compound; method; energy relative to the P63mc (form 1) structure [meV/atom]
beta-SiC; GFN1-xTB (tight binding); -14.24